Simulation summary

Within PET-MAD, a (001) slab of tetragonal Y₂Bi₂Ni₂ThO₄ (#139) is found to have a MLIP molecular adsorption energy of CO₂ (MLIP-relaxed structures) of -0.24 eV.
Within r²SCAN, orthorhombic Hf₃Ni₂Si (#63) is found to have a V/N of 16.6 Å³ per atom.